Computed values

Calculations on skutterudite Co2Ge3Te3 [R-3] with rev-vdW-DF2 yield a V/N of 20.9 Å3/atom.

Calculations on Th2SnO5 [P4/nmm, No. 129] with HSE yield a theoretical smallest direct band-gap energy Eg,dir of 3.27 eV and a ρ_calc of 8.83 g cm⁻³.

Calculations on NiNb2O6(100) [P42/mnm, No. 136] with r2SCAN+U yield a surface energy γ of 1.09 J/m2.

Calculations on GeTa2O6 [C2/c, No. 15] with r2SCANh yield a theoretical band gap of 3.32 eV.

With r²SCAN, we obtain for Mg7GeMo16O56(001) [P1, No. 1] a surface energy γ of 0.15 J/m2.

Calculations on a neutral V_N center in Mn4AlN5 [R-3m, No. 166] with r²SCAN yield a change in net spin moment caused by a single vacancy of 0.14 Bohr magnetons.

Calculations on Hf4Zr2N5 [C2/m, No. 12] with r²SCAN yield a formation energy of -1.76 eV/atom.

With r2SCAN+U+rVV10, we obtain for CuTcO4 [Fd-3m, No. 227] a ρ_calc of 4.77 g cm⁻³ and a formation energy ΔEcp relative to the most competing phases of 44 meV/atom.